formula, space group, case, measured, theory, remark, calculated band gap Eg [eV]
ZrIrCoZn, F-43m, "(110) surface, 10.8 Å film", -, DFT-r2SCAN, -, 0.0
Hf2Mn3Fe, P63/mmc, "(10-10) surface, 4.2 Å film", -, DFT-PBEsol, -, 0.0
GaInAs2, P-4m2, -, "Ga0.5In0.5As (alloy, F-43m): band gap 0.75 eV", AM05, -, 0.0
AuLa2Ge, -, "(110) film, slab thickness of about 10 Å, indexed in the ordered cell, La atoms nearest the surface replaced with Lu", -, DFT-PBEsol, -, 0.0
RhIr3, -, "(111) film, thickness ≈ 9 Å, Fe substituted for the outermost Rh", -, DFT-PBEsol, -, 0.0
Ni2ZrMg(010) surface, Amm2, film thickness 6.7 Å, -, DFT-PBEsol, -, 0.0
MgTeO4, F-43m, -, -, DFT-HSE06, -, 4.7
Al5Ni4Ti, P4/mmm, -, -, HSE12s, -, 0.0
Hf2PtSe3Te3, Cm, "sheet, 2 layers", -, r2SCAN+D3(BJ)+SOC, "doubtful: the cells may differ in a second way, such as a distortion that only some of them made, so their differences needn't come from the stated change", 0.3
L12 TiAl3, Pm-3m, "(111) surface, 4.6 Å film", "bulk TiAl3 (phase not stated): band gap 0 eV (metallic, no gap)", DFT-HSE06, doubtful, 0.3
Nb5Ge(010) surface, Cmmm, film thickness 6.8 Å, -, r2SCAN+SOC, -, 0.0
Hf5S7Se3, Cm, -, -, HSE06+D3(BJ), -, 1.6
NbTa2TiC4(100) surface, I-4m2, film thickness 11.0 Å, -, mBEEF, -, 0.0
Au5Ni, -, "(100) film, ~13 Å slab cut parallel to {100} of the tetragonal parent structure, with Zn occupying the outermost Au sites", -, HSEsol+SOC, -, 0.0
CoTeBr, C2/m, -, -, optPBE-vdW, -, 0.5
SnSi6C(010) surface, Cm, film thickness 7.3 Å, -, DFT-HSE06, -, 0.3